When a single Cu adatom at a B step (with a triangular microfacet), with Ni in every second site of its edge, of Cu(111) is calculated with transition-state theory on PBEsol with r²SCAN+rVV10's prefactor (remark: the same calculation in r2SCAN+rVV10 missed its lab check on barriers; the added element's arrangement is assumed; only a scale, as the barrier is under 3 kT), the adatom jump rate per path on the terrace at 25 °C is 1.1e+11 s⁻¹, the adatom jump rate per path on the terrace at 100 °C is 1.9e+11 s⁻¹, the adatom jump rate per path on the terrace at 250 °C is 3.7e+11 s⁻¹ and the adatom jump rate per path on the terrace at 400 °C is 5.4e+11 s⁻¹.

We ran RPBE on a Si dangling bond (backed by three Si) near the interface of HfSiO4 on Si(001) (0.6 Å into the Si from interface 1, the upper (001) face of Si against HfSiO4, total charge 0, reaction: Si• + HF → Si-F + H) (remark: one path at one site in one model; the released atom ends up bonded, not free; more than one step, with one saddle converged; not checked against measurements) and found that its TS energy referenced to the separated reactants, neutral dangling bond and gas-phase HF is 1.26 eV.

When a Ga atom (bonded to 4 O; 3.55 Å from the defect) (the higher in coupling of 2 such) at an O vacancy holding two H (charge +2; as one H on metal and a hydroxyl; the missing O was bonded to 3 Ga; nearest metals Ga at 1.6 Å, Ga at 2.0 Å, Ga at 2.3 Å, Zn at 3.1 Å and Ga at 3.2 Å) in amorphous Ga-Zn oxide (Ga:Zn = 2:1) is calculated with LAK on r²SCAN geometries (remark: such values missed their lab check; a learned potential made the glass), the ⁷¹Ga NMR quadrupolar coupling parameter C_Q is 20.0 MHz.

We ran r²SCAN+rVV10//rev-vdW-DF2 on the reaction COOH* → CO* + OH* on Si-terminated hexagonal MoSi2(10-11) (remark: the same calculation in rev-vdW-DF2 missed its lab check; the surface itself rearranges) and found that its transition-state energy relative to the adsorbed reactant is 1.01 eV.

We ran a collision-limit estimate on r²SCAN-D4//PBE0-D3(BJ) on the gas-phase reaction CoCp(C2H4)2 → Co(C2H4)2 + Cp (remark: not checked against measurements) and found that its log10 of the upper limit to the high-pressure-limit rate constant (s⁻¹) at 200 °C is -11.7, its log10 of the upper limit to the high-pressure-limit rate constant (s⁻¹) at 300 °C is -6.1 and its log10 of the upper limit to the high-pressure-limit rate constant (s⁻¹) at 400 °C is -2.1.

We ran HSE06 on B6 La3 Ru8 (space group No. 69) (r2SCAN structure, axes a < b < c) and found that its areal ballistic conductance for transport normal to the (001) plane is 0.318 ×10¹⁵ S/m², its areal ballistic conductance for transport normal to the (100) plane is 0.464 ×10¹⁵ S/m², its areal ballistic conductance for transport normal to the (010) plane is 0.347 ×10¹⁵ S/m², its areal ballistic conductance for transport normal to the (110) plane is 0.453 ×10¹⁵ S/m², its areal ballistic conductance for transport normal to the (101) plane is 0.462 ×10¹⁵ S/m² and its areal ballistic conductance for transport normal to the (011) plane is 0.373 ×10¹⁵ S/m².

We ran transition-state theory on optB88-vdW//r²SCAN+rVV10 on the reaction N-H* + B2H6 → N-B2H5* + H2 on amorphous Si2N2O surface terminated with 1.7 NH2, 3.4 OH and 3.4 NH groups per nm² (1.18 nm² cell, gas at 10 Pa) (remark: r2SCAN+rVV10 missed its lab check on sticking probabilities; a lower path may exist; its edge-sharing tetrahedra may be unusually reactive; one patch of a glass that a learned potential made; other bonds change too; the slab has a lower form; with estimated vibrations) and found that its log10 of the forward rate constant from the adsorbed state (s⁻¹) at 250 °C is 0.1.

We ran rev-vdW-DF2 on the reaction Ti(N(CH3)2)(NH3)(Cp)* → Ti(HN(CH3)2)(NH2)(Cp)* on N/Ti-terminated TiN(100) (remark: this method puts whole depositions too far uphill) and found that its ΔE of reaction with adsorbates at infinite separation is -0.01 eV.

When the reaction O-VOCl2* + H2O → O-VOCl(OH)* + HCl (co-reactant's ligand exchange; following O-H* + VOCl3 → O-VOCl2* + HCl; the grafted V is bonded to one O of the surface) on α-cristobalite SiO2(101) with 4.9 single Si-OH groups per nm² (1.63 nm² cell) is calculated with RPBE//r²SCAN+rVV10 (remark: r2SCAN+rVV10 missed its lab check on barriers), the surface reaction barrier from the adsorbed reactant, E_act is 1.18 eV, the ΔE‡ measured from the infinitely separated reactants is 0.84 eV, the reverse reaction barrier relative to the adsorbed product state is 0.61 eV and the overall energy barrier including desorption (largest rise from any state to a later one) is 1.18 eV.

We ran LC-ωPBE-D3(BJ)/SMD//B3LYP-D4 with no outer waters on the aqueous conversion of [WO(C2H2O3)(OH)2(H2O)] (distorted octahedral, singlet, ligand bound by 1 alcohol O and 1 carboxyl O) to [WO2(C2H3O3)(OH)] (trigonal bipyramidal, singlet, ligand bound by 1 alcohol O and 1 carboxyl O, protonated at carboxyl O) (balanced by liquid water; ligand, in any protonation state: glycolate) (remark: not checked against measurements) and found that its ΔG° at 25 °C is 16.7 kJ/mol.

We ran PBE0-D3(BJ)//ωB97X-D3(BJ) on the gas-phase ion-pair formation e⁻ + Nb(NtBu)(NEt2)2 → Nb(NEt2)2⁺ (rearranged) + NtBu⁻ + e⁻ (remark: not checked against measurements) and found that its thermodynamic threshold (T = 0 K) is 10.41 eV.

When the gas-phase reaction Mg(NMe2)2 → MgH(NMe2) + MeN=CH2 is calculated with ωB97M(2)//PBE0-D3(BJ) (remark: not checked against measurements; the saddle lies below the separated products), the single-step barrier height in enthalpy at 298 K is 125.2 kJ/mol.

When the attack of HF2⁻ in water that breaks the Si-Si bond (SiH2-SiH2) of cyclic SiH2(SiH2)4 (an a-Si cluster model) (3 further explicit waters, etchant at 1 mol/L, associative path) is calculated with LC-ωPBE-D3(BJ)/SMD//B3LYP-D4 (remark: this method missed its lab check; no saddle was found, so a constrained structure stands in for it; in ωB97M-V/SMD it lies below a neighboring minimum, so is no barrier from that side), the free energy of the Si–Si cleavage transition state TS2 at 25 °C relative to the reactants at infinite separation is 103.2 kJ/mol.

When the nitrogen-on-oxygen substitutional defect in amorphous indium-gallium-zinc oxide (In:Ga:Zn molar ratio of 2:2:1) (at an O site originally bonded to Ga at 1.89 Å, In at 2.08 Å, In at 2.09 Å) is calculated with r2SCAN (remark: a learned potential made the glass; not checked against measurements, and a related check on crystals missed; the RPA puts such levels lower in energy; one site in one model), the charge-state transition level (+1/-1) under the CBM is 0.39 eV.

We ran transition-state theory on r²SCAN+rVV10 on the reaction Ru(EtCp)2 → C14H17Ru* + H* (by C-H scission; Ru(EtCp)2 = bis(ethylcyclopentadienyl)ruthenium) at a full inhibitor layer of 1,3-dimethylimidazol-2-ylidene (bound by IMe → C5H7N2* + ½ H2; 3.8 per nm²) on bare Ru(0001) (1.57 nm² cell, gas at 10 Pa) (remark: not checked against measurements; a higher saddle may lie on the way; with estimated vibrations) and found that its Arrhenius activation energy referenced to the adsorbed state at 250 °C is 2.58 eV, its log10 of the prefactor of the reaction from the adsorbed state in s⁻¹ at 250 °C is 12.8, its log10 of the forward rate constant from the adsorbed state (s⁻¹) at 250 °C is -12.1, its log10 of the reverse rate constant in s⁻¹ at 250 °C is 10.1 and its log10 of the reactive sticking coefficient at 250 °C is -24.2.

When the gas-phase reaction BCl3 + H2O → BCl2(OH) + HCl is calculated with PBE0-D3(BJ) (remark: not checked against measurements; the barrier from the reactants' complex may be much higher), the ΔH^‡ at 298 K for one step, referenced to isolated reactants is 29.7 kJ/mol and the activation entropy ΔS‡ at 298 K and 1 bar, elementary step, referenced to the isolated reactants is -138 J/(mol K).

We ran r2SCAN on AlN (wurtzite), Sr content 4.17% and Sn content 4.17% of cation sites (stress-free, one quasi-random Al44Sr2Sn2N48 cell) (remark: not checked against measurements) and found that its a is 3.159 Å and its lattice constant c is 5.053 Å.

When interstitial Rh in 4H-SiC (space group P63mc) (net spin 1 μB at charge 0 and 0 μB at charge -1) is calculated with HSE06 (remark: the carrier changes its orbital on the way; such barriers missed their lab check, and real ones can be far lower), the Marcus-theory energy barrier to hole capture, initial charge -1 is 0.36 eV.

When the SiH3N(CH3)2···HCl precursor complex on the gas-phase protolysis pathway to SiH2ClN(CH3)2 + H2 (singlet) is calculated with ωB97M-V//ωB97X-D3(BJ) (remark: not checked against measurements), the ΔH_298 with respect to the isolated reactants is -30.0 kJ/mol.

When a (001)-oriented TiO2/HfO2 superlattice in the rutile structure (3 and 3 cation planes in turn, stress-free, space group Amm2, the ideal rutile cell's axes a ≤ b, single domain at 0 K and fixed strain) is calculated with LDA (remark: the same calculation in r2SCAN+rVV10 missed its lab check; functionals give different space groups; the cell is polar, so this may be a frozen ferroelectric's response; undoped rutile TiO2 comes out much too soft), the minimum principal static relative permittivity is 63.1, the intermediate principal static dielectric constant is 71.0 and the max. principal static k-value is 540.

When B-doped wurtzite Al0.67Sc0.33N with B on 8.33% of cation sites ((0001) film at -3% biaxial strain, one quasi-random Al28Sc16B4N48 cell, uniform polarization reversal through the layered hexagonal structure) is calculated with PBEsol (remark: the same calculation in r2SCAN+rVV10 missed its lab check; real films switch at far lower fields), the Ec (intrinsic, max. path slope, forward) is 27.9 MV/cm and the backward-switching intrinsic Ec, from the steepest gradient of the energy–polarization path is 26.6 MV/cm.

When one H2 molecule in AlN (amorphous) (at one cell's bottleneck, in a ring of 4 Al and 4 N atoms, centred 1.72 Å from the nearest atom of the undisturbed glass, closest contact H to N 1.65 Å) is calculated with r²SCAN+rVV10 (remark: a learned potential made the glass; for the intact gas, which may also react with the glass), the length of the activated jump is 5.3 Å, the largest shift in position of a glass atom from before to after the hop is 0.1 Å, the single-hop migration barrier from the shallower site (coarser settings) is 1.68 eV and the ΔE‡ for that one hop from the deeper to the shallower site (coarser settings) is 2.18 eV.

When Ni3Sn (space group Pmmn) ((001) top surface, current along [100], single crystal with fully diffuse surfaces, with the a axis shorter than b) is calculated with r²SCAN + a Boltzmann size-effect model (remark: not checked against measurements; its bulk resistivity comes from a calculation that missed its lab check), the electrical resistivity as a 5 nm thin film at 295 K is 12.7 micro-ohm cm, the electrical resistivity as a 10 nm thin film at 295 K is 10.0 micro-ohm cm and the electrical resistivity as a 20 nm thin film at 295 K is 8.46 micro-ohm cm.

When Zr–O bond cleavage in Zr(OH)3-OZr(OH)3 (a cluster model of ZrO2) by H3PO4 in aqueous solution (3 further explicit waters, etchant at 1 mol/L, a path on which the metal first binds the new group) is calculated with r²SCAN-D4/SMD//B3LYP-D4 (remark: this method missed its lab check; no saddle was found, so a constrained structure stands in for it; includes the metal's uptake of water; the metal may hold too few waters; forms with a further bridge, which can be much lower, were left out), the Gibbs free energy of the fourth transition state (Zr-O bond cleavage) relative to the separated reactants at 25 °C is -70.1 kJ/mol.